[vdW-DF-cx] TaCu3 [P63/mmc]: computed energy gap = 0.00 eV
[r2SCAN meta-GGA] cubic Ba1 Pt4 Y1 [F4̄3m]: average DOS within approximately ±0.2 eV of the Fermi level = 0.678 states/eV per atom, Hill shear modulus = 47.99 GPa, Young's modulus (Voigt–Reuss–Hill average) = 129.6 GPa, C11 = 197.5 GPa, C12 = 117.0 GPa, C44 = 53.95 GPa
[HSE06 hybrid DFT] rhombohedral Hf7 O16 Pb2 [R3̄]: volume per atom = 12.5 Å3/atom
[r²SCAN+D3(BJ)] monoclinic Br2 Ge1 I1 [C2/m]: volume per atom = 38.2 Å3/atom
[DFT-LDA] monoclinic C₅H₁₂N₂S [P2₁/c], at 1 GPa: effective mass of electrons = 3.10 m₀
[r2SCAN meta-GGA] rhombohedral La2 O12 Sr2 W2 Zn1 [R3̄]: computed energy gap = 3.60 eV
[DFT (PBEsol)] wolframite-type magnesium tungstate, +0.75% uniaxial deformation along [100]: low-frequency dielectric constant = 13.6; vs observed: unstrained MgWO4 (P2/c): static permittivity 18 (298 K, eps22 component, 5-500 kHz)
[DFT (PBEsol)] Cu2ZnGeS4 [Ama2], -1.5% biaxial strain in the (100) plane: volume per atom = 18.3 Å3/atom
[MACE-MPA-0+D3(BJ) (machine-learned potential)] PtN2O2 [R-3m], +1.2% uniaxial strain along [1-100] (remark: doubtful: it relaxed to a cell whose proportions differ from the given one's by over 8%): volume per atom = 14.8 Å3/atom
[r2SCAN meta-GGA] cubic Ag1 Co4 Mn1 Se8 [F4̄3m]: average DOS within approximately ±0.4 eV of the Fermi level = 0.313 states/eV per atom, spin polarization ratio near the Fermi energy = 35.33 %, maximum local spin moment = 4.068 μB
[vdW-DF-cx] rhombohedral Mg1 Pb1 S1 Se1 [R3m]: computed energy gap = 0.75 eV
[HSE12] monoclinic Ca1 F6 Te1 [C2/m]: computed direct gap Eg,dir = 6.132 eV
[PET-MAD-S 1.6 (machine-learned potential)] monoclinic Br4 In1 Na2 Tl1 [P2/m], P2/m chemical order, 62% hetero-pairs: volume per atom = 32.6 Å3/atom
[MACE-MPA-0+D3(BJ) (machine-learned potential)] triclinic B2 Cu2 S1 Se3 [P1]: formation energy = -0.20 eV atom⁻¹
[r2SCAN meta-GGA] cubic F6 Nb1 Sr1 [Fm3̄m] (remark: doubtful: the average over energy may be far from the value at the Fermi level itself, and can even change the other way): average DOS within approximately ±0.2 eV of the Fermi level = 1.821 states/eV per atom
[GLLB-SC] cubic Al2 Ru1 Ti1 [F4̄3m], +2.25% (111) biaxial strain, out-of-plane dimension fixed: hole effective mass mh* harmonically averaged over directions = 0.616 m₀
[rVV10] rhombohedral H1 I1 S1 Ti1 [R3m]: bulk elastic modulus = 47 GPa
[AK13] tetragonal Cs1 Cu2 P1 [I4₁/amd] (remark: doubtful): hole effective mass mh* harmonically averaged over directions = 1.255 m₀
[DFT (PBEsol)] Ca4RhSn3 [Pmm2] (remark: doubtful: it relaxed to a cell whose proportions differ from the given one's by over 8%): computed energy gap = 0.00 eV
[rMS-RPBEl] orthorhombic lithium tetraselenophosphate [Pmn2₁] (remark: doubtful): effective mass of electrons = 0.71 m₀
[SCAN+rVV10] tetragonal Fe5 Pt3 [I4/mmm], at the lattice parameters of Fe₅Co₃: total magnetic moment per atom = 1.97 Bohr magnetons per atom
[DFT (PBEsol)] tetragonal Ga2 Mn1 Ni1 [P4/mmm], at the lattice parameters of MnPdGa₂: computed energy gap = 0.00 eV
[PET-OMat-S (machine-learned potential)] monoclinic Mg2 Pb5 S5 Se2 [Cm]: bulk elastic modulus = 46 GPa
[AM05] monoclinic C4 Ti2 V1 Zr1 [C2/m], -3.6% (001) biaxial strain, out-of-plane dimension fixed (remark: doubtful: the average over energy may be far from the value at the Fermi level itself, and can even change the other way): average DOS within approximately ±0.2 eV of the Fermi level = 0.280 states/eV per atom
[mBEEF] orthorhombic Cr3 Fe5 [Cmmm], +2% (001) biaxial strain, out-of-plane dimension fixed (remark: doubtful): total magnetic moment per atom = 0.27 Bohr magnetons per atom
[PET-OMat-S (machine-learned potential)] HfIrSn [F-43m]: volume per atom = 21.5 Å3/atom
[DFT (PBEsol)] rhombohedral Cu1 In1 O6 Si2 [R3], under biaxial strain of +0.5% in the (0001) plane (remark: doubtful: the gap is so narrow that the bands may be inverted): effective mass of electrons = 0.36 m₀
[WC] tetragonal Ca1 O6 Ru2 Sr1 [P4/mmm]: average DOS within approximately ±0.2 eV of the Fermi level = 0.503 states/eV per atom, spin polarization ratio near the Fermi energy = 3.78 %, maximum local spin moment = 1.199 μB
[SCAN0] monoclinic C₄H₁₀F₄PbS₂ [P2₁/c]: computed energy gap = 4.74 eV
[BEEF-vdW] SnNb2O6 [C2/c]: computed direct gap Eg,dir = 1.900 eV
[PET-OMat-S (machine-learned potential)] trigonal Ca1 O6 Se1 Zr1 [P312], at the lattice parameters of CaZrTeO₆: Hill shear modulus = 37.12 GPa, Young's modulus (Voigt–Reuss–Hill average) = 94.68 GPa, C11 = 183.4 GPa, C12 = 85.20 GPa, C13 = 23.62 GPa, C33 = 80.70 GPa
[HSE06 hybrid DFT] CsNaOsO4 [I-4], +1% uniaxial strain along [001]: volume per atom = 24.1 Å3/atom